LDA gives S substituting for Te (site 4 of 4) in In5Ga3Te4Se4 (Pm) (1 in 8) a calculated gap between filled and empty levels of 0.251 eV.

HSE06 predicts that a V_In^{0} center (site 1 of 5) in In5Al2P4Sb3 (Cm) (42-atom host supercell) has a calculated gap between filled and empty levels of 0.000 eV.

HSE06 gives PrC3O6H3 (R3m) a calculated gap between filled and empty levels of 5.099 eV and a largest spin moment on one atom of 1.934 μB.

HSE06 predicts that Te substituting for Sb in LaGaSbBi (C2221) (10% Te) has a calculated gap between filled and empty levels of 0.000 eV.

DD-r²SCANH gives a N_O center in Sr2OBr2 (Ibam) (1 in every 6 substituted) a calculated gap between filled and empty levels of 4.008 eV, a net spin moment of the cell of 1 μB and a largest spin moment on one atom of 0.812 μB.

PBEsol predicts that Ba substituting for La in LaP5 (P21/m) (25% Ba) (remark: doubtful: this method may have relaxed the cell to another structure than the given one) has a calculated gap between filled and empty levels of 0.000 eV.

r²SCAN gives a Ta_Ni center (site 1 of 2) in α-NiMoO4 (1 in every 4 substituted) a calculated gap between filled and empty levels of 0.088 eV.

LDA predicts that a V_As^{0} center in AgIn3As2Se2 (P-4m2) (32-atom host supercell) has a calculated gap between filled and empty levels of 0.000 eV.

PBEsol gives Pb substituting for Ga in AgZnGaTe3 (Cm) (16.7% Pb) a calculated gap between filled and empty levels of 0.000 eV.

r²SCAN+D3(BJ) predicts that a P_Se center (next to 3 Pt) in Sn3PtS6Se2 (P3m1) (1 in every 6 substituted) has a calculated gap between filled and empty levels of 0.109 eV.

LC-ωPBE gives LaNiO6At (P312) a calculated gap between filled and empty levels of 6.051 eV.

r²SCAN+rVV10 gives an As_Si center (site 1 of 6) in ordered Sn0.1Ge0.3Si0.6 (Imm2) (1 in every 18 substituted) a calculated gap between filled and empty levels of 0.000 eV.

DD-r²SCANH predicts that a Sb_Te center (next to 5 Ba and 1 Ca) in ordered Ba0.75Ca0.25Te (Cmmm) (1 in every 16 substituted) has a calculated gap between filled and empty levels of 1.145 eV, a net spin moment of the cell of 1 μB and a largest spin moment on one atom of 0.568 μB.

HISS predicts that a N_O center (next to 1 Fe and 3 Ti) in ferropseudobrookite (FeTi2O5) (1 in every 30 substituted) has a calculated gap between filled and empty levels of 0.458 eV, a net spin moment of the cell of 25 μB and a largest spin moment on one atom of 3.910 μB.

PBEsol predicts that a V_F^{0} center (next to 1 Mn and 2 Zn) in MnZnF4 (Pnc2) (24-atom host supercell) (remark: not the ground state) has a calculated gap between filled and empty levels of 0.072 eV.

HSE06 predicts that a sheet of ReOF2 (remark: doubtful: the k-points may have missed a band edge, or a crossing of bands) has a calculated gap between filled and empty levels of 0.050 eV.

GAM gives a Sn_Al center in In6AlN7 (R3m) (1 in every 4 substituted) a calculated gap between filled and empty levels of 0.000 eV.

HSE06 gives a Mo_S^{0} center (next to 2 Mo and 1 W) in a sheet of ZrWMoS6 (27-atom host supercell) a calculated gap between filled and empty levels of 0.294 eV.

DD-r²SCANH gives a V_Zn^{0} center (site 4 of 6) in ordered ZnS0.125Se0.875 (P1) (32-atom host supercell) a calculated gap between filled and empty levels of 0.000 eV and a largest spin moment on one atom of 0.021 μB.

HSE06 predicts that a V_Zn^{0} center in CuZnF5 (C2/c) (28-atom host supercell) (remark: not the ground state) has a calculated gap between filled and empty levels of 0.660 eV, a net spin moment of the cell of 6 μB and a largest spin moment on one atom of 1.324 μB.

DD-r²SCANH gives a N_O center (site 2 of 3) in BaWO4 (P21/m) (1 in every 16 substituted) a calculated gap between filled and empty levels of 2.484 eV, a net spin moment of the cell of 1 μB and a largest spin moment on one atom of 0.551 μB.

PBEsol predicts that a Sr_Cs center in CsCl2 (I4/mmm) (1 in every 10 substituted) has a calculated gap between filled and empty levels of 0.681 eV.

HSE06+D3(BJ) predicts that a Sn_Hf^{0} center (site 1 of 4) in Hf4SnSe9Te (Cm) (30-atom host supercell) has a calculated gap between filled and empty levels of 0.077 eV.

HSE06 predicts that an Au_Mg center in Ba2MgMoO6 (Fm-3m) (1 in every 4 substituted) has a calculated gap between filled and empty levels of 0.000 eV.